Compound  Space group  Theory  Calculated bandgap [eV]
Ba2Bi2O5 (barium bismuth oxide)  Ima2  hybrid DFT (HSE06)  2.25